First-principles data

Calculations on the chromium vanadium oxide CrVO4 (Cmmm, #65) with DFT-PBE yield a magnetic moment per atom of 0.50 μ_B/atom. Calculations on the indium gallium aluminum nitride InGa2Al2N5 (R3m, #160) (+3% uniaxial deformation along [1-100]) with DFT-PBEsol yield an a of 3.273 Å, a c of 39.48 Å, a density ρ of 5.251 g/cm^3, an average nearest-neighbor distance ⟨d_NN⟩ of 1.935 Å, a shortest Al–neighbor distance in the first coordination shell of 1.864 Å and a maximum first-shell bond length around aluminum of 1.973 Å.